Simulation summary

| Crystal | Case | Theory | Remark | Result |
|---|---|---|---|---|
| glassy CaMgSi₂O₆ | reaction Si-O + NH3 → Si-NH2 + H-O of one molecule with one Si-O bond, at one 1.62 Å bond picked for a low transition state, with the attacked Si bonded to 4 O, and the leaving O to 1 Si, 2 Mg and 1 Ca at angles of 77°, 96° and 147° to the bond, with the molecule beside it, before it reacts | r2SCAN+rVV10 | a learned potential made the glass; other bonds change too | distance from the attacked Si to the leaving O 1.63 Å; distance from the attacked Si to the molecule's N 3.10 Å; distance from the molecule's N to the transferred H 1.03 Å; distance from the leaving O to the transferred H 2.50 Å |
| phosphosilicate glass with one P to eight Si (modelled as Si32P4O74) | reaction Si-O + H2S → Si-SH + H-O of one molecule with one Si-O bond, at one 1.63 Å bond picked for a low transition state, with the attacked Si bonded to 4 O, and the leaving O to 2 Si at an angle of 127° to the bond, in the product | r2SCAN+rVV10 | the glass is a bond-switching model | distance from the attacked Si to the leaving O 2.90 Å; distance from the attacked Si to the molecule's S 2.15 Å; distance from the molecule's S to the transferred H 2.17 Å; distance from the leaving O to the transferred H 0.98 Å |